Simulation summary

At the HSE06 level, La6SnPb2 [Amm2] shows an E$_f$ of -0.6 eV/atom. At the PET-MAD-S 1.6 (machine-learned potential) level, BaSCl [C2/m] shows an E$_f$ of -2.3 eV/atom. At the LDA level, Zn$_4$CdSeTe$_4$ [Imm2, No. 44] shows an E$_f$ of -0.4 eV/atom. At the MACE-MPA-0 (machine-learned potential) level, the Nb-Cr-Ru compound Nb$_2$Cr$_3$Ru [R$\bar{3}$m, No. 166] shows an E$_f$ of -0.1 eV/atom. According to SevenNet-0 (machine-learned potential), the Hf-Co-Zn compound Hf$_2$Co$_3$Zn [P$\bar{3}$m1, No. 164] has an E$_f$ of -0.4 eV/atom. At the PBEsol level, the Nb-Ni-Al compound Nb$_2$NiAl$_3$ [R$\bar{3}$m, No. 166] shows an E$_f$ of -0.5 eV/atom. At the HSE06 level, the Hf-Co-Cu compound Hf$_3$Co$_2$Cu$_3$ [P$\bar{6}$2m, No. 189] (remark: doubtful: it includes the strain energy of another functional's geometry) shows an E$_f$ of -0.1 eV/atom. According to PBEsol, As$_3$Cl$_{14}$Br [I4/m, No. 87] has an E$_f$ of -0.5 eV/atom. According to r²SCAN, CoPtGeSi [P4mm, No. 99] has an E$_f$ of -0.2 eV/atom. According to SevenNet-l3i5 (machine-learned potential), Hg2SeTe [Pmmn] has an E$_f$ of 0.0 eV/atom. According to HSE06, the Gd-Ag-In compound GdAg$_2$In [Pm$\bar{3}$m, No. 221] (remark: doubtful: it includes the strain energy of another functional's geometry) has an E$_f$ of -0.2 eV/atom. According to PET-OMat-S (machine-learned potential), Ni3GeTe2 [P63/mmc] (remark: doubtful: it includes the strain energy of another functional's geometry) has an E$_f$ of -0.3 eV/atom. According to MACE-MPA-0 (machine-learned potential), Sc4ZrCd5 [P4/mmm] has an E$_f$ of -0.2 eV/atom. According to PET-OMat-S (machine-learned potential), Al$_2$Ga$_2$AsSb$_3$ [Fmm2, No. 42] has an E$_f$ of -0.2 eV/atom. At the r²SCAN level, the Mg-Ir-Ag compound Mg$_6$Ir$_2$Ag [P$\bar{3}$m1, No. 164] shows an E$_f$ of -0.3 eV/atom. According to HSE06, Sr3Ca3Pb10 [C2] has an E$_f$ of -0.5 eV/atom. According to r²SCAN, Cr4Zn2CP [P-3m1] (remark: doubtful: it relaxed to a cell whose proportions differ from the given one's by over 8%) has an E$_f$ of 0.1 eV/atom. According to rMS-RPBEl, the Pu-Sn compound Pu$_3$Sn [P4mm, No. 99] (remark: doubtful: it includes the strain energy of another functional's geometry) has an E$_f$ of -0.5 eV/atom. According to RPA@r2SCAN, YAlI [P-3m1] has an E$_f$ of -1.1 eV/atom. According to PBEsol, Ag$_4$NiMgSi$_2$S$_8$ [Amm2, No. 38] has an E$_f$ of -0.5 eV/atom. According to optB86b-vdW, niobium tungsten molybdenum selenide (NbW$_2$MoSe$_8$) [P3m1, No. 156] has an E$_f$ of -0.6 eV/atom. At the MS-B86bl level, the Ca-Co-Pt-Ga compound CaCoPt$_2$Ga$_4$ [R$\bar{3}$m, No. 166] (remark: doubtful: it includes the strain energy of another functional's geometry) shows an E$_f$ of -0.6 eV/atom. At the r²SCAN level, AuGa3As2Se2 [P-4m2] shows an E$_f$ of -0.4 eV/atom. According to PBEsol, Sr$_4$GeSeCl$_2$ [P2/m, No. 10] has an E$_f$ of -1.6 eV/atom. According to PBEsol, In$_2$Ni$_2$Rh$_4$BC [I4/mmm, No. 139] has an E$_f$ of -0.3 eV/atom. At the r²SCAN level, Co5Ge [P-3m1] shows an E$_f$ of 0.0 eV/atom. At the LDA level, In$_5$GaAs$_3$Sb$_3$ [Pmm2, No. 25] (remark: doubtful: it includes the strain energy of another functional's geometry) shows an E$_f$ of -0.1 eV/atom. According to MACE-MPA-0 (machine-learned potential), indium lithium strontium phosphide (In$_2$Li$_2$SrP$_2$) [R$\bar{3}$m, No. 166] has an E$_f$ of -0.5 eV/atom. According to PBEsol, the Rb-Sr-Cd-Bi compound Rb$_2$SrCdBi$_2$ [P$\bar{4}$m2, No. 115] has an E$_f$ of -0.5 eV/atom. At the revTPSS level, barium lead titanium oxide (BaPbTi$_2$O$_6$) [Amm2, No. 38] shows an E$_f$ of -2.8 eV/atom. At the MACE-MPA-0 (machine-learned potential) level, Li2ZnSnS4 [Pc] shows an E$_f$ of -0.9 eV/atom. According to PBEsol, InAlCdS$_2$Te$_2$ [C2, No. 5] has an E$_f$ of -0.6 eV/atom.